Calculated properties

At the PW91 level, ScAlO3 (space group R3c) shows a Θ_D (elastic) of 776.0 K. According to DFT (LDA), Zr3MoN2 (space group Imm2) has a V/N of 14.7 Å³ per atom.